formula; functional; energy referenced to the starting point [eV]
configuration 838195 of 1 Al and 3 H on Si(001); r2SCAN meta-GGA; -0.18